Simulation summary

r2SCAN meta-GGA run on Sc6GeTe5 (space group C2/m), (010) surface, 6.1 Å film finished: average nearest-neighbor distance = 2.750 Å, slab thickness between the outermost nuclei = 4.357 Å, min. internuclear distance = 2.571 Å
HSE06 hybrid DFT run on D03 WTa3 (space group Fm-3m) (remark: doubtful: it includes the strain energy of another functional's geometry) finished: formation energy from the elements = 0.0 eV atom⁻¹
HSE06 hybrid DFT run on SnGe2Si7 (space group Imm2), substitutional Co impurity at the Si site (site 4 of 7), 1 in 35 finished: calculated widest band gap in the vicinity of the Fermi level = 0.412 eV, calculated E_LUMO − E_HOMO = 0.000 eV
PET-OMAD-S (machine-learned potential) run on Sc5Te3 (space group P63/mcm) finished: bulk modulus K = 74 GPa
HSE06 hybrid DFT run on CuBO2 (space group I-42d), (110) facet, 6.1 Å film finished: average nearest-neighbor distance = 1.558 Å, slab thickness between the outermost nuclei = 5.478 Å, min. internuclear distance = 1.334 Å
r2SCAN meta-GGA run on AlGa3P2Sb2 (space group R3m), substitutional Cd impurity at the Ga site (site 1 of 3), 1 in 12 finished: substitution energy = 0.4 eV
r2SCAN meta-GGA run on CsBF4 (space group Pnma), (001) facet, 11.5 Å film finished: ionization energy = 8.9 eV
r²SCAN+D3(BJ) run on Sn3TaS8 (space group P2/m), substitutional Se impurity at the S site (site 1 of 4), 1 in 16 finished: density of states within about 0.4 eV of the Fermi energy = 0.165 states/eV per atom
r²SCAN+rVV10 run on CdPbOCl2 (space group P21/c), (010) facet, 6.0 Å film finished: ionization energy = 7.1 eV
DFT (PBEsol) run on ScAlO3 perovskite (space group Pnma) finished: calculated smallest direct gap = 4.851 eV
HSE06 hybrid DFT run on HgTeO3 (space group P-1), substitutional Ga impurity at the Hg site (5-fold site), 1 in 8 finished: cell length a = 6.126 Å, unit cell dimension b = 7.715 Å, lattice parameter c = 7.677 Å, mean dopant–neighbour distance over the 5 closest atoms = 1.951 Å, relative change in volume per atom = -0.484 %
r2SCAN meta-GGA run on Pd4Sr2P3Sb (space group P-4m2), neutral Pd vacancy (site 3 of 3), 30-atom cell finished: average nearest-neighbor outward relaxation at the defect site = -0.001 Å, maximum host-atom displacement Δr_max = 0.385 Å
DFT (PBEsol) run on Al2Ga3P2Sb3 (space group R3m) finished: density of states within about 0.2 eV of the Fermi energy = 0.030 states/eV per atom
r²SCAN+D3(BJ)-ATM run on Ta5HfN6 (space group P-3m1), neutral N interstitial, 48-atom cell, from the pure elements finished: E_form = 2.9 eV
PET-OMat-S (machine-learned potential) run on FeTaB4 (space group P6/mmm) finished: bulk modulus K = 268 GPa
HSE06+D3(BJ) run on NbMo2ReS8 (space group Imm2), neutral S vacancy (site 4 of 4), 24-atom cell finished: calculated widest band gap in the vicinity of the Fermi level = 0.811 eV, calculated E_LUMO − E_HOMO = 0.811 eV
r2SCAN meta-GGA run on γ-Mg2GeO4, substitutional In impurity at the Ge site, 1 in 8 finished: substitution energy = 3.3 eV
r2SCAN meta-GGA run on La3IrPt2 (space group C2/m) finished: volume per atom = 26 Å³/atom
HSE06 hybrid DFT run on rocksalt CdSe, substitutional Y impurity at the Cd site, 1 in 16 finished: density of states within about 0.4 eV of the Fermi energy = 0.059 states/eV per atom
DFT (PBEsol) run on SrNiGeN (space group P4/nmm), (100) surface, 5.6 Å film finished: electron work function = 3.4 eV
r2SCAN meta-GGA run on Pd2LaMg10 (space group Fmmm), substitutional Ca impurity at the La site, 1 in 4 finished: density of states within about 0.4 eV of the Fermi energy = 0.486 states/eV per atom
r2SCAN meta-GGA run on Fe5Ni6Ge (space group Immm), (001) surface, 10.5 Å film finished: magnetic moment = 1.5 μB/atom
SOGGA11 run on GaAu (space group Pnma), substitutional Pt impurity at the Au site, 1 in 16 finished: density of states within about 0.4 eV of the Fermi energy = 0.249 states/eV per atom
OFR2 run on Mo3Ta3C5N (space group P2) (remark: doubtful: it includes the strain energy of another functional's geometry) finished: ΔH_mix relative to TaMoN2 (Pmm2) and TaMoC2 (Pmm2) = -44.37 meV/atom
HSE06 hybrid DFT run on Li2SrAsH (space group Cmcm), (100) surface, 4.2 Å film finished: calculated band gap Eg = 2.1 eV
DFT-LDA run on CoPt, (001) film, about 7 Å thick, with Pd for the outermost Pt finished: calculated band gap Eg = 0.0 eV
r2SCAN meta-GGA run on SrWGaO5 (space group C2/c), Ta substituting for W, 1 in 4 finished: density of states within about 0.4 eV of the Fermi energy = 0.264 states/eV per atom
OFR2 run on Sc2YTe4 (space group C2/m), (001) facet, 19.2 Å film finished: density of states within about 0.2 eV of the Fermi energy = 0.533 states/eV per atom
HSE06 hybrid DFT run on AlZnMg3 (space group C2/m), (110) facet, 12.5 Å film finished: density of states within about 0.2 eV of the Fermi energy = 0.370 states/eV per atom
HSE06 hybrid DFT run on Sn2Si4C3Ge3 (space group P1), neutral Si antisite on the Sn site (next to 1 C), 24-atom cell, from the pure elements (remark: doubtful: it includes the strain energy of another functional's geometry) finished: E_form = -0.9 eV
r²SCAN+rVV10 run on Ge2SSe (space group P3m1), substitutional As impurity at the Se site, 1 in 9 (remark: doubtful: it includes the strain energy of another functional's geometry) finished: substitution energy = 0.5 eV
r²SCAN+rVV10+SOC run on VTa5CN5 (space group P3m1), substitutional W impurity at the vanadium site, 1 in 4 (remark: doubtful: it includes the strain energy of another functional's geometry) finished: substitution energy = 1.2 eV